Calculated properties

Within GGA-PBEsol, niobium replacing tungsten at the 71-degree mixed (1/2)⟨111⟩ dislocation in W in Im-3m, #229 (Burgers vector b = 1/2⟨111⟩, ξ = ⟨111⟩, glide on (110), linear defect density of 1 per 8.2 Å) (remark: the same calculation in r2SCAN missed its lab check) is found to have a dislocation binding energy E_b (E_b > 0 means attraction) of 0.31 eV.